Calculated properties

r2SCAN+rVV10 run on amorphous SiO2 with 4.1 OH per nm², band of the rock of CH3 bonded to C (mixed with the N-C stretch of CH2 bonded to C and N; the 3rd highest in wavenumber of 4 such; 2 modes per cell) at the reacting site after the step O-H* + Hf(NEtMe)4 → O-Hf(NEtMe)3* + HNEtMe, 1.5 nm² cell (remark: such values missed their lab check in r2SCAN+rVV10; one small patch, and a learned potential made the glass; the product may have lower forms) finished: lower end of the band's harmonic frequency range = 875 cm^-1, highest harmonic frequency in the band = 895 cm^-1